DFT results

At the PBE level, HfTiZr2S8 [No. 121] shows a volume of 20.5 Å³/atom.
According to PET-OMat-S+D3(BJ) (machine-learned potential), W4S3Se5 [No. 8] (-3% [010] uniaxial strain) has a volume of 18.7 Å³/atom.